Calculated properties

When a 2D sheet of tin platinum sulfide SnPt2S6 in No. 162 (2 layers) is calculated with optB88-vdW, the VBM depth below vacuum is 6.41 eV.
When a (11-20)-oriented surface of calcium zinc arsenide CaZn2As2 in No. 164 (8.4 Å film) is calculated with revPBE+D3(BJ), the VBM depth below vacuum is 3.91 eV.
We ran PBE0@PBE on a N-for-O substitution (NO) (site 1 of 5) in triclinic dimagnesium diborate (5% N) and found that its calculated energy separation between the highest filled and lowest empty states is 3.925 eV, its total spin magnetic moment of the cell is 1 μ_B and its largest single-site spin moment (m_max) is 0.291 μ_B.
When In3PAsSb(010) in No. 8 (4.4 Å film) is calculated with r2SCAN meta-GGA, the mean nearest-neighbour (NN) spacing is 2.568 Å, the height difference between the highest and lowest nuclei in the film is 3.291 Å and the minimum interatomic distance is 2.490 Å.
When w-BN in P63mc is calculated with PW91, the calculated energy band gap is 5.35 eV. Experiment gives BN (h-BN, P63/mmc) a band gap of 6.1 eV.
We ran DFT (PBEsol) on the (11-20) surface of GaBP2 in R3m (5.3 Å film) and found that its E_vac − EF is 5.18 eV.
When dizirconium silicide(101) in No. 140 (4.1 Å film) is calculated with DFT (PBE), the E_vac − EF is 2.99 eV.
When a (110) film of TiO2 (about 10 Å thick, with S for the outermost O) is calculated with DFT (PBE), the mean nearest-neighbour (NN) spacing is 1.983 Å, the z_max − z_min of the atomic positions is 10.42 Å and the shortest interatomic distance between a substituted site and the remainder of the film is 2.378 Å.
We ran DFT-LDA on the (10-10) surface of wurtzite MgS in P63mc (7.0 Å film) and found that its EA is 3.43 eV.
When a neutral Ta interstitial in TaMoSe4 in P-6m2 (24-atom cell, from the pure elements) is calculated with DFT-LDA (remark: doubtful: it includes the strain energy of another functional's geometry), the E_form is 1.10 eV.
We ran r2SCAN+D3(BJ)-ATM on hexagonal lanthanum sesquioxide and found that its calculated smallest direct gap is 4.346 eV. In the lab, La2O3 (C-form, Ia-3) shows an optical gap of 5.6 eV (film, onset of strong absorption, UV absorption edge).
We ran r2SCAN meta-GGA on a S-for-Sb substitution (SSb) (next to 1 Cd and 3 Sn) in cadmium tin antimonide CdSnSb2 in No. 160 (1 in 14) and found that its electronic density of states near the Fermi level (within about 0.4 eV) is 0.260 states/eV per atom.